Simulation summary

Task: estimate the rev-vdW-DF2 result for an ordered monolayer of the phosphonic acid C6H6F9O3P (R-PO(OH)2 → RPO3H* + ½ H2, R = 1H,1H,2H,2H-perfluorohexyl) on clean tungsten (110) surface (coverage 2.83 molecules nm⁻², 1 per surface cell).
Answer: count of tail torsion angles in the gauche state 0 per cell, average number of bonds to the surface 3 per molecule and bond length ⟨r(O_mol–W_surf)⟩ 2.27 Å

Task: estimate the rev-vdW-DF2 result for an ordered monolayer of the thiol C11H25NS (R-SH → RS* + H*, R = 11-aminoundecyl, H* on a surface anion) on bare α-Al2O3(0001) (2.56 molecules per nm², 1 per cell).
Answer: count of tail torsion angles in the gauche state 0 per cell, average number of bonds to the surface 1 per molecule and d(S_mol–Al_surf) 2.21 Å

Q: What does rev-vdW-DF2 give for an ordered monolayer of the amine C4H11N (R-NH2 → RNH2*, R = butyl) on clean monoclinic HfO2(-111) (coverage 4.58 molecules nm⁻², 2 per surface cell)?
A: The count of tail torsion angles in the gauche state is 0 per cell, the average number of bonds to the surface is 1 per molecule and the bond length ⟨r(N_mol–Hf_surf)⟩ is 2.40 Å.

Task: estimate the rev-vdW-DF2 result for an ordered monolayer of the phosphonic acid C12H27O3P (R-PO(OH)2 → RPO3* + H2, R = dodecyl) on clean ruthenium (0001) surface (coverage 4.54 molecules nm⁻², 2 per surface cell).
Answer: count of tail torsion angles in the gauche state 0 per cell, average number of bonds to the surface 3 per molecule and bond length ⟨r(O_mol–Ru_surf)⟩ 2.04 Å

Task: estimate the rev-vdW-DF2 result for an ordered monolayer of the carboxylic acid C13H26O2 (R-COOH → RCOO* + ½ H2, R = dodecyl) on clean copper (111) surface (coverage 4.55 molecules nm⁻², 1 per surface cell).
Answer: count of tail torsion angles in the gauche state 0 per cell, average number of bonds to the surface 2 per molecule and bond length ⟨r(O_mol–Cu_surf)⟩ 2.00 Å

Q: What does rev-vdW-DF2 give for an ordered monolayer of the phosphonic acid C8H19O3P (R-PO(OH)2 → RPO3* + H2, R = octyl) on clean cobalt (0001) surface (coverage 3.17 molecules nm⁻², 1 per surface cell)?
A: The count of tail torsion angles in the gauche state is 0 per cell, the average number of bonds to the surface is 4 per molecule and the bond length ⟨r(O_mol–Co_surf)⟩ is 2.02 Å.

Task: estimate the rev-vdW-DF2 result for an ordered monolayer of the phosphonic acid C11H25O3P (R-PO(OH)2 → RPO3H* + ½ H2, R = undecyl) on clean TiN(100) surface (coverage 4.48 molecules nm⁻², 2 per surface cell).
Answer: count of tail torsion angles in the gauche state 0 per cell, average number of bonds to the surface 2 per molecule and bond length ⟨r(O_mol–Ti_surf)⟩ 2.07 Å

Task: estimate the rev-vdW-DF2 result for an ordered monolayer of the carboxylic acid C13H26O2 (R-COOH → RCOO* + H*, R = dodecyl, H* on a surface anion) on bare monoclinic WO3(001) (3.69 molecules per nm², 2 per cell) (remark: protons moved, so the layer isn't quite the equation's product).
Answer: count of tail torsion angles in the gauche state 0 per cell, average number of bonds to the surface 1 per molecule and bond length ⟨r(O_mol–W_surf)⟩ 2.23 Å